First-principles data

With B3LYP-D4/C-PCM, we obtain for the aqueous oxidation of the Si-Si bond of SiF3-SiH2PH2 (a cluster model of phosphorus-doped silicon) by H2O2 (stepwise oxidation mechanism, 3 additional explicit waters, etchant concentration 1 mol/L) (remark: this method missed its lab check) a Gibbs free energy increase at 25 °C between the two points that define the ωB97M-V barrier of 41.4 kJ/mol. With B3LYP-D4/C-PCM, we obtain for the HfF3-NH2 + OH⁻ reaction in water (Hf–N cleavage, cluster model of an oxidized Hf nitride surface) (3 additional explicit water molecules, 1 M etchant, hydrolysis) (remark: this method missed its lab check; the metal has fewer neighbors than in many solids, so may react far more easily than its film; the metal may hold too few waters; ωB97M-V's barriers on metals are below measured ones) a Gibbs free energy increase at 25 °C between the two points that define the ωB97M-V barrier of 62.1 kJ/mol.